RPBE gives Ti at the coincidence interface of Mo(110) with Ti(0001) (1 solute per 1.05 nm², 15:14 surface unit cell match, twist angle 0.4°, Ti strain 1.4% and -0.6%) (remark: not checked against measurements; an idealized interface, with no sites tried inside the Ti; the partner has distorted; a lower, rearranged form isn't counted) a lowest segregation energy, referenced to a substitutional site in bulk Mo (negative values favour segregation) of 0.17 eV.
G0W0@ωB97X-D3(BJ)//ωB97X-D3(BJ) gives gaseous Hf(OMe)3(SMe) (name: (methanethiolato)trimethoxohafnium) (remark: not checked against measurements) a binding energy of the occupied level numbered 7 from the HOMO, degenerate sets counted once of 12.2 eV, a binding energy of the occupied level numbered 8 from the HOMO, degenerate sets counted once of 14.7 eV, a binding energy of the occupied level numbered 9 from the HOMO, degenerate sets counted once of 15.3 eV, a binding energy of the occupied level numbered 10 from the HOMO, degenerate sets counted once of 15.4 eV, a binding energy of the occupied level numbered 11 from the HOMO, degenerate sets counted once of 15.6 eV and a binding energy of the occupied level numbered 12 from the HOMO, degenerate sets counted once of 19.4 eV.
r2SCAN predicts that interstitial F in c-indium oxide (defect charge 0, C1 point symmetry) has a mean F–In distance (defect F to 2 In neighbours) of 2.151 Å and a total spin moment m_spin of 1 Bohr magnetons.
r2SCAN predicts that a complex of Sc replacing Si and Cl replacing C in 4H-silicon carbide (4H polytype, charge 0, Cs symmetry, atom: the defect's Cl, with 3 Si and 1 Sc as neighbours) has an on-site force constant along the stiffest axis (all other atoms fixed) of 12.2 eV/Å², a middle eigenvalue of the on-site force-constant matrix with all other atoms held fixed of 10.4 eV/Å² and an on-site force constant along the softest direction (all other atoms fixed) of 8.12 eV/Å².
PBEsol ΔSCF on HSE06+D3(BJ) geometries gives an S atom (bonded to 3 Mo at 2.35 to 2.37 Å; 3.1 Å from the defect's centre; 1.5 Å into the monolayer MoS2 from the other interface) at an S vacancy (charge -1; spin moment 1 μB; 1.5 Å into the monolayer MoS2 from the interface) in a stack of a-HfO2/ML-MoS2 (remark: atoms' shifts narrowly missed their lab check; one small model of the interface; the mean of any spin-split line) a S 2p core-level binding-energy shift relative to the mean line inside the defect-free monolayer MoS2 of -0.54 eV.
DD-PBE0 on HSE06 geometries gives a complex of interstitial Na and Mg replacing Si in alpha-quartz silica (charge 0, spin 1/2, about C1 symmetry, nucleus: Si with 4 O at 1.60 to 1.64 Å, 1.64 Å from the atom with the most spin) (remark: the isotropic part lacks core polarization) a ²⁹Si a_iso of 22.7 MHz and a ²⁹Si anisotropic hyperfine parameter b (with A∥ = a + 2b) of -1.47 MHz.
HSE06 on r²SCAN geometries predicts that an extra Sr atom in organosilicate glass (SiCOH) with one methyl group to three Si (charge 0, mean over cells' lowest sites) (remark: not checked against measurements; the glass is a bond-switching model) has a dissolution energy with respect to a free Sr atom of -1.65 eV.
HSE06 ΔSCF on r²SCAN geometries gives amorphous In-Ga-Zn oxide (In:Ga:Zn = 5:1:6) (defect-free, quenched sample 5) (remark: such values missed their lab check; a learned potential made the glass) a shift in the average binding-energy separation (O 1s minus In 3d) with respect to crystalline In2O3 of 0.00 eV, a Δ[EB(O 1s) − EB(Ga 2p)] (mean binding energies, relative to crystalline β-Ga2O3) of -0.55 eV and a shift in the average binding-energy separation (O 1s minus Zn 2p) with respect to crystalline ZnO of -0.55 eV.
PBEsol predicts that layered hexagonal BeO alloyed with Mg (25% of the cation sublattice), flat layers imposed (fully relaxed, single Be36Mg12O48 SQS) (remark: not checked against measurements) has a total energy relative to the wurtzite structure of 233.8 meV per formula unit.
r²SCAN+rVV10//rev-vdW-DF2 predicts that the reaction Hf(N(CH3)2)3(NH)* → Hf(HN(CH3)2)(N(CH3)2)2N* on Hf/N-terminated HfN(100) (remark: this method puts whole depositions too far uphill) has a ΔrE for separately adsorbed species of 0.80 eV.
RPBE gives a single Co adatom on a single pseudomorphic layer of Pd on Cu(111) (remark: the same calculation in r2SCAN+rVV10 missed its lab check on metal adatoms; the adatom is metastable, as it's lower once it enters or rearranges the surface; the adatom is partly embedded, or the surface buckles under it; the added element's arrangement is assumed) an Eb of the adatom relative to the free atom (negative = bound) of -2.467 eV.
HSE06 gives Pt replacing Ga in gallium nitride (GaN) (charge +1, spin 1, about Cs symmetry, nucleus: Pt with 4 N at 1.99 to 2.11 Å, part of the defect and with the most spin) (remark: transition-metal guests' couplings missed their lab check; the ground state is unsure; much of the isotropic part may be the PAW potential's error; the orbital term is left out, and may be large) an isotropic ¹⁹⁵Pt hyperfine coupling constant A_iso of -994 MHz.
optB88-vdW on rev-vdW-DF2 geometries gives an ordered monolayer of the amine C18H39N (R-NH2 → RNH2*, R = octadecyl) on clean AlN(10-10) surface (4.32 molecules per square nanometre, with 2 in the computational cell) (remark: this kind of calculation missed its lab check; such changes were mostly too negative; protons moved, so the layer isn't quite the equation's product) a work function shift ΔΦ on coating (vacuum-level step, excluding band bending) of -0.49 eV.
DD-PBE0 on HSE06 geometries predicts that a complex of interstitial F and Ti replacing Hf in m-hafnium oxide (spin-1/2 center with charge -2 and roughly C1 symmetry) has a total fluorine spin population of 0.00 electrons, a total hafnium spin population of 0.02 electrons, a total oxygen spin population of 0.08 electrons and a total titanium spin population of 0.90 electrons.
ωB97M-V//r²SCAN+rVV10 gives the reaction Cu* + Cl* + Htfac(g) → Cu vacancy + Cu(tfac)(g) + HCl(g) (tfac = trifluoroacetylacetonate) at a top Cu atom (originally bonded to 3 Cl) on (110) CuCl surface (1.60 nm^2 surface supercell) (remark: r2SCAN+rVV10 missed its lab check on which materials etch; the whole slab distorted, so it may not be the real surface) a ΔE_overall per atom removed of 2.91 eV.
HSE06-D3(BJ)//r²SCAN+rVV10 predicts that the reaction OH* + H2O2 → OOH* + H2O (surface group's replacement) on amorphous InGaZnO4 with 6.9 OH per nm² (1.16 nm² cell) (remark: one patch of a glass that a learned potential made) has a calculated band gap of the thin slab before the reaction step (surface states included) of 3.00 eV, a slab HOMO energy vs. vacuum before reaction of -6.71 eV, an E_LUMO of the slab vs. vacuum (before the step) of -3.71 eV, a calculated E_gap (thin slab, incl. surface states, TS) of 2.54 eV, a calculated band gap of the thin slab after the reaction step (surface states included, any gas-phase product removed) of 2.96 eV and an energy of the slab's highest occupied state with respect to vacuum after reaction and desorption of any gaseous byproduct of -6.38 eV.